HSE06 hybrid DFT predicts that ordered Ga0.5Al0.5Sb (I-42d, No. 122) has a calculated electronic band gap of 1.39 eV.